Computed values

| formula | space group | case | theory | result |
|---|---|---|---|---|
| monoclinic HfO2 | P21/c | (001) surface, 13.2 Å film | MACE-MPA-0 (machine-learned potential) | surface formation energy 1.2 J m-2 |
| NiAs-type PtBi | P63/mmc | (11-20) surface, 4.3 Å film | PET-OMat-S (machine-learned potential) | surface formation energy 0.4 J m-2 |
| alpha-MoO₃ | - | - | rev-vdW-DF2 | m_e* 0.93 m0 |
| AlNaCs₂Cl₆ | #225 | Li substitutional on Na, 1 in 4 | HSE06 | theoretical maximum gap around the Fermi energy 5.563 eV; theoretical energy of the lowest unoccupied state relative to the highest occupied state 5.563 eV |